DFT results

With transition-state theory on optB88-vdW//r2SCAN+rVV10, we obtain for the reaction 2 C8H17S* → C16H34S* + S* at a full inhibitor layer of 1-octanethiol (bound by OctSH → C8H17S* + ½ H2; 5.6 per nm²) on clean TiN(100) (surface cell area 1.78 nm²) (remark: r2SCAN+rVV10 missed its lab check on layers' densities and losses; a higher saddle may lie on the way; with estimated vibrations) an Ea(forward, 250 °C) in the Arrhenius rate law of 1.74 eV, a log10(kf/s⁻¹) at 250 °C of -3.2 and a log10 of the forward rate per site in s⁻¹ at 250 °C, ignoring the reverse reaction of -3.2. With transition-state theory on optB88-vdW//r2SCAN+rVV10, we obtain for the reaction C4H9S* → C4H8 + S* + H* at a full inhibitor layer of butanethiol (bound by BuSH → C4H9S* + ½ H2; 5.0 per nm²) on Mo(110), with half a layer of O in threefold hollows (2×1) (1.82 nm² cell) (remark: r2SCAN+rVV10 missed its lab check on layers' densities and losses; with estimated vibrations) an Ea(forward, 250 °C) in the Arrhenius rate law of 1.27 eV, a log10(kf/s⁻¹) at 250 °C of 0.8, a decadic logarithm of the reverse reaction rate constant, k in s⁻¹, at 250 °C of 3.3, an Arrhenius activation energy of the gaseous product's desorption step, 250 °C of 0.85 eV and a base-10 logarithm of the product desorption rate constant in s⁻¹ at 250 °C of 9.4. Calculations on the reaction C4H11O3Si* + H* → Si(nBu)(OH)3 at a full inhibitor layer of butyltrihydroxysilane (bound by Si(nBu)(OH)3 + OH* → SiC4H11O3* + H2O; 4.2 per nm²) on OH-terminated amorphous HfO2 (6.7 OH nm⁻²) (surface cell area 1.19 nm²) with transition-state theory on ωB97M-V//r2SCAN+rVV10 (remark: r2SCAN+rVV10 missed its lab check on layers' densities and losses; one patch of a glass that a learned potential made; the reference surface relaxed to a lower form) yield an Ea(forward, 250 °C) in the Arrhenius rate law of 0.85 eV, a log10(kf/s⁻¹) at 250 °C of 5.0, a decadic logarithm of the reverse reaction rate constant, k in s⁻¹, at 250 °C of 8.0, an Arrhenius activation energy of the gaseous product's desorption step, 250 °C of 2.29 eV and a base-10 logarithm of the product desorption rate constant in s⁻¹ at 250 °C of -0.6. With transition-state theory on r2SCAN+rVV10, we obtain for the reaction C5H14NSi* → CH2* + C4H12NSi* at a full inhibitor layer of (dimethylamino)trimethylsilane (bound by SiMe3(NMe2) → SiC5H14N* + ½ H2; 2.0 per nm²) on clean (111) surface of rhodium (surface cell area 0.99 nm²) (remark: this method missed its lab check on layers' densities and losses; r2SCAN+rVV10's magnetism here may be an artefact; with estimated vibrations) an Ea(forward, 250 °C) in the Arrhenius rate law of 0.25 eV, a logarithmic forward prefactor log10(νf/s⁻¹) at 250 °C of 13.0, a log10(kf/s⁻¹) at 250 °C of 10.6 and a log10 of the forward rate per site in s⁻¹ at 250 °C, ignoring the reverse reaction of 10.6. With transition-state theory on r2SCAN+rVV10, we obtain for the reaction C6H11O* + H* → C6H12O at a full inhibitor layer of 3-hexyne (bound by hexyne + H* → C6H11*; 2.8 per nm²) on wurtzite CoO(0001) with 5.7 bridging OH per nm² (a model of cobalt's native oxide) (1.40 nm² cell) (remark: this method missed its lab check on layers' densities and losses; the saddle may be that of another motion) an Ea(forward, 250 °C) in the Arrhenius rate law of 1.77 eV, a logarithmic forward prefactor log10(νf/s⁻¹) at 250 °C of 13.6, a log10(kf/s⁻¹) at 250 °C of -3.4 and a decadic logarithm of the reverse reaction rate constant, k in s⁻¹, at 250 °C of 10.9. With transition-state theory on rev-vdW-DF2//r2SCAN+rVV10, we obtain for the reaction BuPO3H2* → BuPO3H2 at a full inhibitor layer of butylphosphonic acid (bound by BuPO3H2 + OH* → PC4H10O3* + H2O; 3.4 per nm²) on amorphous MoO3 with 4.1 OH per nm² (a model of molybdenum's native oxide) (1.46 nm² cell) (remark: r2SCAN+rVV10 missed its lab check on layers' densities and losses; from a constrained structure, not a true saddle; one patch of a glass that a learned potential made; with estimated vibrations) an Ea(forward, 250 °C) in the Arrhenius rate law of 1.33 eV and a log10(kf/s⁻¹) at 250 °C of 0.7. Calculations on the reaction 2 PC6H6O3* → PC6H6O2* + PC6H5O3* + HO* at a full inhibitor layer of phenylphosphonic acid (bound by PhPO3H2 → PC6H6O3* + ½ H2; 4.7 per nm²) on clean (111) surface of copper (surface cell area 1.48 nm²) with transition-state theory on r2SCAN+rVV10 (remark: this method missed its lab check on layers' densities and losses; with estimated vibrations) yield an Ea(forward, 250 °C) in the Arrhenius rate law of 2.50 eV, a logarithmic forward prefactor log10(νf/s⁻¹) at 250 °C of 13.6, a log10(kf/s⁻¹) at 250 °C of -10.5 and a log10 of the forward rate per site in s⁻¹ at 250 °C, ignoring the reverse reaction of -10.5. Calculations on the reaction C9H22NO3Si* → C9H21NO3Si + H* at a full inhibitor layer of (3-aminopropyl)triethoxysilane (bound by APTES → SiC9H22NO3* + ½ H2; 1.3 per nm²) on clean (0001) surface of ruthenium (surface cell area 1.57 nm²) with transition-state theory on optB88-vdW//r2SCAN+rVV10 (remark: r2SCAN+rVV10 missed its lab check on layers' densities and losses) yield an Ea(forward, 250 °C) in the Arrhenius rate law of 0.48 eV, a log10(kf/s⁻¹) at 250 °C of 8.8, a decadic logarithm of the reverse reaction rate constant, k in s⁻¹, at 250 °C of 5.9, an Arrhenius activation energy of the gaseous product's desorption step, 250 °C of 3.16 eV and a base-10 logarithm of the product desorption rate constant in s⁻¹ at 250 °C of -7.7. With transition-state theory on rev-vdW-DF2//r2SCAN+rVV10, we obtain for the reaction C8H18O3P* + H* → C8H18 + HO3P* at a full inhibitor layer of octylphosphonic acid (bound by OctPO3H2 + NH2* → PC8H18O3* + NH3; 4.3 per nm²) on amorphous Si3N4 with 4.3 NH2 and 4.3 NH per nm² (1.16 nm² cell) (remark: r2SCAN+rVV10 missed its lab check on layers' densities and losses; its edge-sharing tetrahedra may be unusually reactive; one patch of a glass that a learned potential made; the slab has a lower form) an Ea(forward, 250 °C) in the Arrhenius rate law of 2.65 eV and a log10(kf/s⁻¹) at 250 °C of -11.9. Calculations on the reaction C7H5O2* + H* → PhCOOH at a full inhibitor layer of benzoic acid (bound by PhCOOH + OH* → C7H5O2* + H2O; 4.5 per nm²) on OH-terminated amorphous Al2O3 (7.2 OH nm⁻²) (surface cell area 1.11 nm²) with transition-state theory on rev-vdW-DF2//r2SCAN+rVV10 (remark: r2SCAN+rVV10 missed its lab check on layers' densities and losses; one patch of a glass that a learned potential made; the saddle may be that of another motion; the slab has a lower form) yield an Ea(forward, 250 °C) in the Arrhenius rate law of 1.22 eV, a log10(kf/s⁻¹) at 250 °C of 1.7 and a decadic logarithm of the reverse reaction rate constant, k in s⁻¹, at 250 °C of 11.5. With transition-state theory on r2SCAN+rVV10, we obtain for the reaction C6H15O3Si* → C6H14O3Si + H* at a full inhibitor layer of trimethoxy(propyl)silane (bound by Si(nPr)(OMe)3 → SiC6H15O3* + ½ H2; 1.8 per nm²) on bare Pt(111) (1.67 nm² cell) (remark: this method missed its lab check on layers' densities and losses) an Ea(forward, 250 °C) in the Arrhenius rate law of 0.71 eV, a logarithmic forward prefactor log10(νf/s⁻¹) at 250 °C of 13.9, a log10(kf/s⁻¹) at 250 °C of 7.1, a decadic logarithm of the reverse reaction rate constant, k in s⁻¹, at 250 °C of 9.0, an Arrhenius activation energy of the gaseous product's desorption step, 250 °C of 1.62 eV and a log10 of the product desorption prefactor in s⁻¹ (250 °C) of 20.5. Calculations on the reaction C2H5S* → C2H5* + S* at a full inhibitor layer of diethyl disulfide (bound by Et2S2 → 2 C2H5S*; 2.7 per nm²) on bare W(110) (1.48 nm² cell) with transition-state theory on r2SCAN+rVV10 (remark: this method missed its lab check on layers' densities and losses; with estimated vibrations) yield an Ea(forward, 250 °C) in the Arrhenius rate law of 0.21 eV, a logarithmic forward prefactor log10(νf/s⁻¹) at 250 °C of 13.1, a log10(kf/s⁻¹) at 250 °C of 11.1 and a log10 of the forward rate per site in s⁻¹ at 250 °C, ignoring the reverse reaction of 11.1.